Computed values

According to PW6B95-D3(BJ)//ωB97X-D3(BJ), the gas-phase ligand exchange Ir(EtCp)(CO)2 + Al(CH3)3 → Ir(CH3)(CO)2 + Al(EtCp)(CH3)2 (remark: not checked against measurements) has a relative enthalpy ΔH of the singlet TS in step 1 of 2 at 298 K (separated reactants as zero) of 96.0 kJ/mol.
At the PW6B95-D3(BJ)//ωB97X-D3(BJ) level, the ligand redistribution AlH(CH$_{3}$)$_{2}$(g) + TiCl$_{4}$(g) → AlH(CH$_{3}$)Cl(g) + Ti(CH$_{3}$)Cl$_{3}$(g) (remark: not checked against measurements; DFT didn't confirm the whole path; the saddle lies below the separated products; a lower saddle may exist; part of the path wasn't followed, so the barrier may be higher) shows an enthalpy change from the separated reactants to the singlet activated complex at 298 K of -20.4 kJ/mol.